DFT results

crystal	system	theory	remark	result
3C-CSi	interstitial N, 3C structure, charge state -1, defect point group C1	RPBE at r2SCAN's lattice	-	length of the defect's N-C bond 1.430 Å
hydroxylated monoclinic ZrO2(-111) surface (4.5 bridging OH/nm²)	N atom (in C6H18N3Ti; bonded to 2 C and Ti) of the adsorbed product of the step O-H* + Ti(NMe2)4 → O-Ti(NMe2)3* + HNMe2, at a coverage of 0.75/nm²	r2SCAN+rVV10	the product may have lower forms	interatomic distance between bonded N and C atoms 1.45 Å; interatomic distance between bonded N and Ti atoms 1.94 Å; z coordinate relative to the highest non-hydrogen atom of the slab without adsorbate 3.0 Å
a-Al2O3 with OH coverage of 7.2 nm⁻²	N atom (bonded to 2 C and Zr; one of 3 alike) of intact adsorbed Zr(NEtMe)4, at a coverage of 0.45/nm²	r2SCAN+rVV10	one small patch, and a learned potential made the glass; the surface is metastable, as it has a lower form; at best metastable, as a reacted form is lower; a bond of the surface opens	interatomic distance between bonded N and C atoms 1.45 Å; interatomic distance between bonded N and Zr atoms 2.04 Å; z coordinate relative to the highest non-hydrogen atom of the slab without adsorbate 3.0 Å
β-Si3N4(0001) with 6.0 NH2 and 6.0 NH per nm²	N atom (in a molecule with no bond to the surface; bonded to 2 C and Si; accepting an H bond from N; one of 3 alike) of intact adsorbed SiH(NMe2)3, coverage 0.67 per nm²	r2SCAN+rVV10	-	interatomic distance between bonded N and C atoms 1.45 Å; interatomic distance between bonded N and Si atoms 1.72 Å; accepted H-bond length (H···acceptor, N donor) 2.27 Å; z coordinate relative to the highest non-hydrogen atom of the slab without adsorbate 3.0 Å
fluorinated monoclinic HfO2(-111), with 18.3 F per nm²	N atom (bonded to 2 C and Sn, and to Hf of the surface; one of 2 alike) of intact adsorbed Sn(NMe2)4, coverage 0.76 per nm²	r2SCAN+rVV10	the surface is metastable, as it has a lower form; a bond of the surface opens	interatomic distance between bonded N and C atoms 1.49 Å; interatomic distance between bonded N and Sn atoms 2.14 Å; bond length between adsorbate N and surface Hf 2.38 Å; z coordinate relative to the highest non-hydrogen atom of the slab without adsorbate 1.6 Å